Al2NP [P3m1, #156] ((0001) plane strained biaxially by -1%) was studied in LDA, where its total energy per atom referenced to zero strain equals 2.318 meV per atom and its mean in-plane stress (negative in compression) equals -2.416 GPa. the indium gallium arsenide In2Ga3As5 [R3m, #160] ((0001) plane strained biaxially by -1%) was studied in GFN1-xTB (tight binding), where its total energy per atom referenced to zero strain equals 1.571 meV per atom and its mean in-plane stress (negative in compression) equals -1.032 GPa.